Calculated properties

Y3PtIn3Sn2 in P-62m, neutral Y vacancy, Y-rich by DFT-r2SCAN → defect formation energy without geometry optimisation 2.23 eV, net moment change 0.0 Bohr magnetons
ZrCuGeP in P4/nmm, (100) surface, ending in ZrCuGeP over ZrCuGeP by DFT-r2SCAN → displacement of surface zirconium atoms away from the middle of the slab -0.25 Å, displacement of surface copper atoms away from the middle of the slab -0.21 Å, displacement of surface germanium atoms away from the middle of the slab 0.13 Å, displacement of surface phosphorus atoms away from the middle of the slab 0.01 Å
Ba2CaBi2 in Cmc21, interstitial Ca by r2SCAN+rVV10 with HSE06 band edges (remark: further charges may be stable) → charge-state transition level (+/2+) referenced to the VBM 1.28 eV, charge-state transition level (+/2+) under the CBM 0.09 eV, charge-state transition level (0/+) referenced to the VBM 1.34 eV, charge-state transition level (0/+) under the CBM 0.02 eV
moganite (SiO$_{2}$), point defect S$_{\mathrm{O}}$, at (0.11, 0.16, 0.93), Wyckoff 8f, defect E$_{form}$ minimized over allowed chemical potentials by r2SCAN with HSE06 band edges (remark: further charges may be stable) → defect formation enthalpy with the Fermi energy at midgap 0.90 eV
Au$_{3}$Hf in Pmmn, (010)-oriented surface, top layer 2 Au, then HfAu and, on the other side, top layer HfAu, then 2 Au by DFT-r2SCAN → surface energy averaged over both terminations 1.55 J/m2, mean direction-averaged surface stress (tensile positive) 0.7 N/m
hafnon (HfSiO$_{4}$), Si$_{\mathrm{Hf}}$-Si$_{\mathrm{Hf}}$ associate by PBE0 (remark: some electrons of Si_Hf–Si_Hf(-4) may be the host's own; Si_Hf–Si_Hf(-4) may not be converged) → charge-state transition level (4-/2-) referenced to the VBM 7.15 eV
MnGe$_{2}$F$_{6}$ in C2/c, (001)-oriented surface, top layer F, then GeF$_{2}$ by r2SCAN+U → specific surface energy 0.03 J/m2
zinc blende CdTe, germanium interstitial migration, +2 charge state by DFT-r2SCAN → three-dimensional migration energy 0.91 eV
Sn$_{2}$ZrSc$_{3}$C$_{2}$ in P3m1, (10$\bar{1}$0)-oriented surface, top layer Sn (out of ScZrSn), then 2 Sc (out of Sc$_{2}$Sn) and 2 C by DFT-r2SCAN → work function φ 3.37 eV
TlCu2TeCl8 in P-1 by r2SCAN+rVV10 → energy above the hull (EAH) 63 meV/atom, atomization energy per atom 2.78 eV atom⁻¹, theoretical density 4.13 g/cm3, heat of formation with spin-orbit effects included -0.791 eV atom⁻¹
Bi$_{3}$Ca$_{5}$F in I4/mcm, point defect O$_{\mathrm{F}}$ by DD-RSH-CAM → charge-state transition level (-/0) referenced to the VBM 0.00 eV, charge-state transition level (-/0) under the CBM 0.42 eV
V2O5 in C2/m by r2SCAN+rVV10 → energy above the hull (EAH) 15 meV/atom, atomization energy per atom 5.94 eV atom⁻¹, theoretical density 3.50 g/cm3 [observed: V2O5 (Pmmn): cohesive energy = 5.68 eV per atom (atomization enthalpy at 298 K, from measured heats, thermochemical cycle), density = 3.34 g/cm³]
Sr2NF in Fd-3m, C on N's site by DFT-HSE06 → charge-state transition level (0/+) referenced to the VBM 1.03 eV, charge-state transition level (0/+) under the CBM 1.42 eV, charge-state transition level (-/0) referenced to the VBM 1.93 eV, charge-state transition level (-/0) under the CBM 0.52 eV
CaFe2O4-type Dy$_{2}$BaS$_{4}$, (001)-oriented surface, top layer S, then BaS by r2SCAN+rVV10 → specific surface energy 0.84 J/m2
RhSr$_{4}$O$_{6}$ in R$\bar{3}$c by DFT-r2SCAN → magnetization M 0.09 μ_B/atom
MgSb2O4 in P42/mbc, Te on Sb's site by r2SCAN with HSE06 band edges → emission FWHM at 300 K for hole capture in charge state 0 0.59 eV